First-principles data

| crystal | symmetry | case | method | result |
|---|---|---|---|---|
| NiAg₂GeSe₄ | I-4, No. 82 | spins ferromagnetic | LDA | electronic DOS in a window of about ±0.4 eV centered on the Fermi energy 0.623 states/eV per atom; largest local spin magnetic moment μ_spin 0.000 μB |
| RuScRb₂O₆ | Fm-3m, No. 225 | on the lattice of K2ScRuO6 | MACE-MPA-0 (machine-learned potential) | bulk modulus B 147 GPa |
| 1T-VSe2 | P-3m1 | at 1.5 GPa | rVV10 | magnetization M 0.24 Bohr magnetons per atom |
| FePtNi4 | Cmmm | +1.5% biaxial strain in the (100) plane | PBEsol | magnetization M 0.97 Bohr magnetons per atom |
| CdHgZn2Te4 | Cm | - | PBEsol | lowest optical-branch frequency at the BZ center (negative for an imaginary mode) 22.19 1/cm |
| ZnAu₅Ag₄ | P2/m, No. 10 | - | PBEsol | electronic DOS in a window of about ±0.2 eV centered on the Fermi energy 0.282 states/eV per atom |
| ZnPbH6 | R-3m | - | r2SCAN | average volume per atom 9.2 Å^3/atom |
| Al₅CuCo₄ | R-3m, No. 166 | +3% biaxial strain in the (0001) plane, other dimensions held | EAM (force field) | energy relative to the unstrained structure 15.59 meV atom⁻¹; direction-averaged in-plane stress σ_ip (positive for tension) 5.158 GPa |
| bcc Mo | - | +2.4% uniaxial strain along [001], other dimensions held | r2SCAN | mean distance to the closest neighbouring atom 2.753 Å; smallest first-neighbour distance of molybdenum 2.753 Å; distance from molybdenum to the furthest atom in its first coordination sphere 2.753 Å |
| Fe₃Mn₂Ge | P6₃/mmc, No. 194 | - | PET-OMat-S (machine-learned potential) | average volume per atom 12.9 Å^3/atom |
| Li2SrNb2O7 | I4/mmm | - | PBEsol | computed energy band gap 1.56 eV |
| Mn₂SrF₆ | P-31m, No. 162 | - | LDA+U | largest local spin magnetic moment μ_spin 4.648 μB |